Computed values

Calculations on a substitutional Y impurity at the Si site in 4H-silicon carbide [No. 186] (4H polytype, charge 0, spin 1/2, on the quasi-cubic site of Si, about Cs symmetry, nucleus: C with 3 Si at 1.85 to 1.88 Å and 1 Y at 2.23 Å, with the most spin) with r2SCAN on HSE06 geometries yield a net spin on the atom (in its Voronoi cell) of 0.532 electrons.